Formula, Space group, Case, Functional, Remark, Result
gaseous Co(CH3NC(CH2)NCH3)(Me-amd), -, "Me-amd: N,N'-dimethylacetamidinate", ωB97X-D3(BJ), a ground state's spin is unsure, μ_tot 0.01 D
InP(110) (clean surface), -, "surface P atom (bonded to 3 In, and to C of the adsorbate; 0.2 Å below the adsorbate-free surface's top heavy atom) beside intact adsorbed hexafluoroacetylacetone (enol), coverage 0.68 × 10¹⁴ cm⁻²", r2SCAN on r2SCAN+rVV10 geometries, -, "P Bader charge (ground state) -0.40 e; Bader atomic charge q(P) in the core-hole final state, hole charge counted -0.60 e"
Si-terminated (021) surface of C49-TiSi2 containing one H-on-Ti point defect at a depth of 4.5 Å, -, "axes a < c < b, H sits at the side of the vacancy, whose formation is included", rev-vdW-DF2, the real surface would probably be partly covered by its own adatoms, H z-coordinate relative to the top atoms of the clean slab (positive towards vacuum) -3.28 angstrom; Δr(H) relative to the lattice site 1.94 angstrom; shortest d(H–Si) 1.84 angstrom; shortest d(H–Ti) 1.90 angstrom; QTAIM charge of H -0.48 e; Δr_max (host atoms) 0.16 angstrom
BiSbTe3, P2/m, "As on Sb's site, an ordered alloy, with the pure elements as reservoirs", r2SCAN+rVV10 with HSE06 band edges, an unsure finite-size correction; not checked against measurements, defect formation energy E^f for a mid-gap Fermi level 0.51 eV; ground-state defect charge for E_F − E_V = E_g/2 0.00 e
ZrSi2, #63, K at the Zr position, r2SCAN, not checked against measurements, "K impurity formation energy, referenced to bulk K and bulk Zr 5.07 eV"
"bare NiSi(010), in the setting Pnma, whose b is the shortest axis", -, "surface Ni atom (bonded to 4 Si, and to 2 C of the adsorbate; 0.3 Å above the adsorbate-free surface's top heavy atom) beside intact adsorbed pyrrole, coverage 0.89 per nm²", r2SCAN ΔSCF on r2SCAN+rVV10 geometries, "its lab check passed, but had no case like this; the thin slab distorts; the surface is metastable, as it has a lower form", Ni 2p3/2 chemical shift referenced to the substrate's own Ni 2p3/2 line -0.49 eV; initial-state term of ΔE_B(Ni 2p3/2) relative to the substrate line -0.56 eV; screening component of the substrate-referenced nickel 2p3/2 binding-energy shift 0.07 eV
NiAl(110) (clean surface), -, "surface Al atom (bonded to 6 Ni and 4 Al, and to Mg of the adsorbate; 0.1 Å below the adsorbate-free surface's top heavy atom) beside adsorbed MgCp2 (with a ligand detached from its metal), coverage 1.08 × 10¹⁴ cm⁻²", RPBE ΔSCF on r2SCAN+rVV10 geometries, "its lab check passed, but had no case like this; partly dissociated, with a bond stretched by over 18%", Al 2p3/2 chemical shift referenced to the substrate's own Al 2p3/2 line -0.11 eV
"reconstructed SiO2 (α-cristobalite) (101) with NH2, after adsorbing 3.7 HF per nm²", -, surface area of 1.63 nm² per cell, r2SCAN+rVV10, "from a provisional projection; the surface is metastable, as it has a lower form", "mean ICOHP for H-N pairs where the added H binds to 1 N -8.89 eV; ICOBI bond index of the H–N bonds, averaged over added H with N coordination number 1 0.87"
"aqueous cleavage of the Ga-O bond of Ga(OH)2(H2O)-OZn(OH)(H2O)2 (a cluster model of an oxide of In, Ga, Zn or Sn, such as IGZO or ITO) by oxalic acid", -, "3 additional explicit water molecules, 1 M etchant, pathway in which the metal first binds the incoming group", ωB97M-V/C-PCM//B3LYP-D4, "this method missed its lab check; no saddle was found, so a constrained structure stands in for it; in ωB97M-V/SMD it lies below a neighboring minimum, so is no barrier from that side; includes the metal's uptake of water; the metal may hold too few waters; forms with a further bridge, which can be much lower, were left out", Gibbs energy of the Ga–O bond-forming transition state (TS2) at 25 °C measured from the reactants at infinite separation -65.0 kJ mol⁻¹
Si2Cl6 adsorbed on Co/Si-terminated CoSi(100) precovered with 13.7 Si per nm², -, 1.17 nm² cell, optB88-vdW//rev-vdW-DF2, the same calculation in rev-vdW-DF2 missed its lab check on clean surfaces, adsorption energy E_ads (negative = bound) -0.79 eV
the aqueous cleavage of the In-O bond of In(OH)2(H2O)-OIn(OH)2(H2O) (a cluster model of In2O3) by two HF, -, "3 further explicit waters, etchant at 1 mol/L, its parts already together, a path on which the metal first binds the new group", PBE0-D3(BJ)/SMD//B3LYP-D4, "this method missed its lab check; the metal has fewer neighbors than in many solids, so may react far more easily than its film; the metal may hold too few waters; ωB97M-V's barriers on metals are below measured ones; forms with a further bridge, which can be much lower, were left out", "Gibbs energy of activation at 25 °C taken as the largest increase from the reactants or any preceding minimum 36.8 kJ mol⁻¹; log10 k (Eyring, per bond, k in s⁻¹, 25 °C, 1 M preassociated etchant) 6.4"
amorphous Ga2O3, -, "O atom (bonded to 3 Ga at 1.86 to 2.02 Å) (the higher in coupling of 2 such), no defects, quench #6", LAK on r2SCAN geometries, such values missed their lab check; a learned potential made the glass, nuclear quadrupole coupling constant C_Q of ¹⁷O 5.52 MHz
amorphous In-Ga oxide (In:Ga = 3:1), -, "O atom (bonded to 1 In and 2 Ga at 1.85 to 2.14 Å), defect-free, quenched sample 7", LAK on r2SCAN geometries, such values missed their lab check; a learned potential made the glass, nuclear quadrupole coupling constant C_Q of ¹⁷O 4.89 MHz
polar tetragonal (P4mm) PbTiO3(001) slab between the (001) faces of two short-circuited platinum electrodes, -, "17 cation planes thick, ending in PbO, fcc Pt strained to fit the film, abrupt single-domain model, with Ba in place of all the outermost cations at its top interface, at the bottom electrode", RPBE on r2SCAN+rVV10 geometries, "the same calculation in r2SCAN+rVV10 missed its lab check; carriers spilled into the film in r2SCAN+rVV10, so barriers and fields reflect a pinned band edge, not the interface; includes any change in the interface's bonding", change in electron barrier height on polarisation reversal (pointing away from the electrode minus towards it) 0.24 eV
amorphous In-Ga-Zn-O (In:Ga:Zn = 3:2:1), -, "O atom (of a hydroxyl; neighbours Ga at 1.86 Å (which has 4 O), In at 2.19 Å (6 O); H at 0.995 Å; 1.0 Å from the defect) at interstitial H (charge +1; as a hydroxyl; nearest metals Ga at 2.5 Å, In at 2.7 Å, Zn at 2.8 Å, Ga at 3.1 Å and In at 3.1 Å)", LAK with a full core hole on r2SCAN geometries, such values missed their lab check; a learned potential made the glass; includes a lasting rearrangement of the glass, chemical shift of the O K absorption edge onset vs. the same atom with the defect absent 2.26 eV; E_centroid(with defect) − E_centroid(without defect) for the same atom's O K-edge absorption 1.31 eV
bare Nb(110), -, "ordered monolayer of the carboxylic acid C19H38O2 (R-COOH → RCOO* + ½ H2, R = octadecyl), 5.21 molecules per nm², 2 per cell", r2SCAN+rVV10 on rev-vdW-DF2 geometries, "not checked against measurements; a carboxylate has bent over, and binds through its carbon too", "ΔE_rxn per molecule (vs uncoated surface + gas, negative if favourable) -4.71 eV"